Simulation summary

## tetragonal CuAu₂Ta(110) surface (P4/mmm), 6.2-Å-thick slab
HSE06 results
work function φ: 4.57 eV

## tetragonal AlPd₂Y₂(101) surface (P4/mbm), 11.7-Å-thick slab
r²SCAN results
work function φ: 3.15 eV

## hexagonal Co₂Ir(112̄0) surface (P6̄m2), 6.5-Å-thick slab
r²SCAN results
remark: not the ground state; doubtful
work function φ: 4.58 eV

## hexagonal AlFe₃Y₂(101̄0) surface (P6₃/mmc), 4.5-Å-thick slab
vdW-DF2 results
work function φ: 3.37 eV

## AgBrCl (Cm), sheet, 2 layers
optB86b-vdW results
remark: doubtful
work function φ: 6.40 eV

## tetragonal Ag₅ZrMg₄(110) surface (P4/mmm), 6.8-Å-thick slab
LDA results
work function φ: 4.12 eV

## trigonal YMg₂As₂(0001) surface (P3̄m1), 13.7-Å-thick slab
PBEsol results
work function φ: 2.35 eV

## Ag2In (Pnma), (001) surface, 13.2 Å film
r²SCAN results
work function φ: 4.19 eV

## NiMn₂O₈, Ru_Mn in a sheet, 1-in-6 replacement
PBEsol results
remark: doubtful
work function φ: 7.38 eV

## ScTe₄, (100) film, ~13 Å thick, outermost Te replaced by Se
SCAN+rVV10 results
work function φ: 5.41 eV

## TaIr2 (Cmmm), (010) surface, 18.0 Å film
PBEsol results
work function φ: 5.07 eV

## tetragonal Al₅CuRu₄(101) surface (P4/m), 11.0-Å-thick slab
r²SCAN+SOC results
work function φ: 4.18 eV

## orthorhombic IrGe(100) surface (Pnma), 13.9-Å-thick slab
HISS+SOC results
work function φ: 4.93 eV

## tetragonal Mo₅W₄Zr(101) surface (P4/mmm), 12.4-Å-thick slab
PBEsol results
work function φ: 4.11 eV

## NiAuIn2 (P-3m1), (10-10) surface, 7.2 Å film
PBEsol results
work function φ: 4.00 eV

## La3Pt4Ge2 (C2/m), (110) surface, 8.0 Å film
r²SCAN+SOC results
work function φ: 3.35 eV